Computed values

1. Ba₂Cu₂BiSbF₂ [P4mm, tetragonal]: LAK calculated band gap E_g 0.00 eV